DFT results

DFT (LDA) predicts that triclinic Bi$_{4}$Al$_{3}$GaO$_{12}$ (P$\bar{1}$) has a calculated smallest direct gap of 2.803 eV.
DFT (PBEsol) predicts that trigonal CsKNaAs (P$\bar{3}$m1) has a calculated smallest direct gap of 0.335 eV.
r2SCAN+rVV10 gives tetragonal MgAg$_{2}$SiTe$_{4}$ (I$\bar{4}$) a formation enthalpy of -0.3 eV/atom.
PBEsol+DMFT gives orthorhombic NbCo$_{3}$ (Fmmm) a long-time d-shell moment in the paramagnet (maximum over sites) of 0.470 Bohr magnetons, an instantaneous d-shell moment (maximum over sites) of 1.735 Bohr magnetons and a quasiparticle mass enhancement 1/Z of 1.732.